Au$_{2}$Ti$_{3}$Hf$_{3}$ (Pmma), 2 + 2 superlattice by PET-OMat-S (machine-learned potential) → E$_{f}$ -0.26 eV atom⁻¹
GaInSc$_{4}$S$_{2}$ (P$\bar{3}$m1), 2 + 2 superlattice by DFT-PBEsol → E$_{f}$ -1.28 eV atom⁻¹
HfScRu (Pmmm), 1 + 1 superlattice by PET-OMAD-S (machine-learned potential) → E$_{f}$ -0.43 eV atom⁻¹
HfLi2AgAuHg (Pm), 1 + 1 superlattice by DFT-PBEsol → E$_{f}$ -0.20 eV atom⁻¹
Pt$_{3}$Ni$_{3}$Ti$_{4}$ (C2/m), 2 + 2 superlattice by DFT-PBEsol → E$_{f}$ -0.67 eV atom⁻¹
Rb2SrCaAs2 (P-4m2) by BEEF-vdW → E$_{f}$ -0.83 eV atom⁻¹
MnFeCo (Cmmm), 1 + 1 superlattice by DFT-PBEsol → E$_{f}$ 0.08 eV atom⁻¹
NbTaS$_{4}$ (P$\bar{6}$m2), 3 + 3 superlattice by rVV10 → E$_{f}$ -1.16 eV atom⁻¹
Ga$_{2}$PSb (Cm) by PET-OMAD-S (machine-learned potential) → E$_{f}$ -0.20 eV atom⁻¹
WVC$_{2}$ (Imm2) by PET-OMat-S (machine-learned potential) → E$_{f}$ -0.22 eV atom⁻¹
In$_{2}$SeS (P4/nmm), 4 + 4 superlattice by DFT-PBEsol → E$_{f}$ -0.44 eV atom⁻¹
HfRbCsF$_{4}$Br$_{2}$ (P2/m), 2 + 2 superlattice by hybrid DFT (HSE06) (remark: doubtful: it relaxed to a cell whose proportions differ from the given one's by over 8%) → E$_{f}$ -3.03 eV atom⁻¹
Al$_{2}$Pt$_{2}$LaAg (P$\bar{3}$m1) by RPA@r2SCAN → E$_{f}$ -0.87 eV atom⁻¹
ceria (cerium dioxide) (Fm$\bar{3}$m) by DFT (r2SCAN) → E$_{f}$ -3.72 eV atom⁻¹ [experimental value: formation enthalpy -1090 kJ/mol (cubic)]
CrNb$_{5}$ (Cmmm) by optPBE-vdW (remark: doubtful: it includes the strain energy of another functional's geometry) → E$_{f}$ 0.05 eV atom⁻¹
BiAu$_{4}$In$_{2}$Sb (Amm2), 1 + 1 superlattice by hybrid DFT (HSE06) (remark: doubtful: it includes the strain energy of another functional's geometry) → E$_{f}$ -0.10 eV atom⁻¹
sodium germanate (Na$_{2}$GeO$_{3}$) (Cmc2$_{1}$) by SOGGA → E$_{f}$ -1.81 eV atom⁻¹
Ir$_{4}$Ti$_{4}$LuGd (P4/nmm), 2 + 2 superlattice by hybrid DFT (HSE06) (remark: doubtful: it includes the strain energy of another functional's geometry) → E$_{f}$ -0.92 eV atom⁻¹
CaC2-type barium peroxide by hybrid DFT (HSE06) (remark: doubtful: two programs disagree under PBEsol) → E$_{f}$ -1.97 eV atom⁻¹ [experimental value: formation enthalpy -629.7 kJ/mol (298 K)]
Pb$_{2}$CdCa$_{4}$ (R$\bar{3}$m) by r2SCAN+rVV10 (remark: doubtful: it includes the strain energy of another functional's geometry) → E$_{f}$ -0.58 eV atom⁻¹
ZnSnAsP (I212121), 1 + 1 superlattice by MACE-MPA-0 (machine-learned potential) → E$_{f}$ -0.20 eV atom⁻¹
MgCaCs$_{2}$Sb$_{2}$ (P$\bar{4}$m2) by DFT (LDA) (remark: doubtful: it includes the strain energy of another functional's geometry) → E$_{f}$ -0.76 eV atom⁻¹
NbTaBi$_{2}$O$_{8}$ (P2), 1 + 1 superlattice by DFT (r2SCAN) → E$_{f}$ -2.38 eV atom⁻¹
InAlCu$_{2}$Br$_{8}$ (C2), 1 + 1 superlattice by DFT-PBEsol → E$_{f}$ -0.86 eV atom⁻¹
NiPt$_{2}$PdSiGe (P3m1), 4 + 4 superlattice by MACE-MPA-0 (machine-learned potential) → E$_{f}$ -0.46 eV atom⁻¹
GaAgSeS (Pmm2), 1 + 1 superlattice by TPSS → E$_{f}$ -0.41 eV atom⁻¹
YLiMg$_{2}$ (P4/mmm), 3 + 3 superlattice by MACE-MPA-0 (machine-learned potential) → E$_{f}$ -0.07 eV atom⁻¹
PtTi$_{3}$ (Pm$\bar{3}$m) by DFT (LDA) (remark: doubtful: it includes the strain energy of another functional's geometry) → E$_{f}$ -0.49 eV atom⁻¹
CuAlPd$_{2}$ (P4/mmm), 1 + 1 superlattice by hybrid DFT (HSE06) → E$_{f}$ -0.76 eV atom⁻¹
LiSePS (Pm) by DFT (r2SCAN) → E$_{f}$ -0.67 eV atom⁻¹
cesium dichlorobromide (CsBrCl$_{2}$) (R$\bar{3}$m) by MS2 (remark: doubtful: it includes the strain energy of another functional's geometry) → E$_{f}$ -1.24 eV atom⁻¹
NiCoPtIr$_{3}$ (Pm), 1 + 1 superlattice by DFT-PBEsol → E$_{f}$ 0.10 eV atom⁻¹